Computed values

Nb6Mn5Ru (space group Immm), (001) surface, 19.4 Å film by LDA => electronic DOS in a window of about ±0.2 eV centered on the Fermi energy 0.599 states/eV per atom
Ti₄SbN₂S(112̄0) (space group P6̄m2), 6.4 Å thick by r2SCAN+D3(BJ) => electronic DOS in a window of about ±0.2 eV centered on the Fermi energy 0.566 states/eV per atom
Y₂PtTe(112̄0) (space group R3̄m), 10.2 Å thick by HISS => electronic DOS in a window of about ±0.2 eV centered on the Fermi energy 0.399 states/eV per atom
Ir2Co (space group C2/m), (100) surface, 18.6 Å film by BLYP => electronic DOS in a window of about ±0.2 eV centered on the Fermi energy 1.303 states/eV per atom, degree of spin polarisation around EF -6.52 %, maximum spin magnetic moment on a single atom 1.546 μB